At the DFT (r2SCAN) level, interstitial B in ScAl7N8 in Cm (an ordered alloy) (remark: the spin is unsure; a lower state may be missing) shows a m_loc(B), q = +2, PAW-sphere projection of 0.28 μB, a m_loc(B), q = -1, PAW-sphere projection of 0.33 μB and a m_loc(B), q = -2, PAW-sphere projection of 0.17 μB.